Calculated properties

BaIn2O4 [P21/m]
functional: hybrid DFT (HSE06)
E_f: -1.96 eV/atom

TiV2Ir [F-43m]
functional: DFT (PBEsol)
E_f: -0.50 eV/atom

Ba2LuO3Br [P4/nmm]
functional: hybrid DFT (HSE06)
remark: doubtful: it includes the strain energy of another functional's geometry
E_f: -3.02 eV/atom

SrCu3SO3 [Pm]
functional: r2SCAN+D3(BJ)-ATM
E_f: -1.05 eV/atom

CaZnO2 [P3121]
functional: hybrid DFT (HSE06)
E_f: -2.18 eV/atom

CsKAuAs [Ama2]
functional: optB88-vdW
E_f: -0.57 eV/atom

Sc2HfN3 [Immm]
functional: hybrid DFT (HSE06)
E_f: -2.06 eV/atom

Ag2SiTe3 [C2/c]
functional: DFT (PBEsol)
E_f: 0.10 eV/atom

Au5Ge [C2/m]
functional: WC
remark: doubtful: it includes the strain energy of another functional's geometry
E_f: 0.03 eV/atom

CaHfN2 [I41/amd]
functional: AM05
remark: doubtful: it includes the strain energy of another functional's geometry
E_f: -1.73 eV/atom

Na2Li2SrP2 [R-3m]
functional: PET-MAD-S 1.6 (machine-learned potential)
E_f: -0.84 eV/atom

PdPt3Sn4 [Pm]
functional: revTPSS
remark: doubtful: it includes the strain energy of another functional's geometry
E_f: -0.60 eV/atom

CsNaPdH2 [R3m]
functional: AM05
E_f: -0.20 eV/atom

LaRu2Ga2 [I4/mmm]
functional: r2SCAN+SOC
E_f: -0.49 eV/atom

ordered Hf0.5Zr1.5Cu [P4mm]
functional: vdW-DF3-opt1
E_f: -0.16 eV/atom

Ti3Pt2CoAl3 [P-62m]
functional: DFT (PBEsol)
E_f: -0.79 eV/atom

YScIn2N4 [I4/mmm]
functional: DFT (PBEsol)
E_f: -0.83 eV/atom

HgZn5S6 [P3m1]
functional: r2SCAN+rVV10
remark: doubtful: it includes the strain energy of another functional's geometry
E_f: -0.86 eV/atom

ordered Hf0.5Ti0.5Mo [Fm-3m]
functional: SevenNet-0 (machine-learned potential)
E_f: -0.23 eV/atom

Ca2PdIn [P4/mmm]
functional: PET-MAD-S 1.6 (machine-learned potential)
E_f: -0.61 eV/atom

Sn4PbSe5 [I4/m]
functional: DFT (r2SCAN)
E_f: -0.46 eV/atom

K4AuI2Cl [P2/m]
functional: WC
remark: doubtful: it includes the strain energy of another functional's geometry
E_f: -1.30 eV/atom

YScZnAg [P4mm]
functional: TPSS
remark: doubtful: it includes the strain energy of another functional's geometry
E_f: -0.32 eV/atom

Ta5W [P4/mmm]
functional: MACE-MPA-0 (machine-learned potential)
E_f: -0.03 eV/atom